AgHg2AlS4 (I-4) / Boltzmann equation in r²SCAN / proportion of κL due to wave-like phonon tunnelling at 300 K (Boltzmann equation, r2SCAN): 31.72 % / ratio of largest to smallest principal lattice thermal conductivity at 300 K from the phonon Boltzmann equation at the r²SCAN level: 1.17 / κ_lat along the lowest-conductivity axis (T = 300 K, BTE, r²SCAN): 0.41 W/(m K) / average phonon linewidth-to-frequency ratio at 300 K from the Boltzmann transport equation with r2SCAN: 7.00 % / mean κ_lat at T = 300 K obtained by solving the phonon Boltzmann equation with r2SCAN force constants: 0.45 W/(m K)
BaSiO3 (P21/c) / Boltzmann equation in r²SCAN / proportion of κL due to wave-like phonon tunnelling at 300 K (Boltzmann equation, r2SCAN): 16.78 % / κph anisotropy (most conductive over least conductive direction) at T = 300 K in r2SCAN: 1.17 / r2SCAN phonon thermal conductivity κph in the direction of poorest heat conduction at 300 K: 1.60 W/(m K) / mean fractional phonon linewidth ⟨Γ/ω⟩ at T = 300 K from r²SCAN: 2.4 % / mean κ_lat at T = 300 K obtained by solving the phonon Boltzmann equation with r2SCAN force constants: 1.74 W/(m K)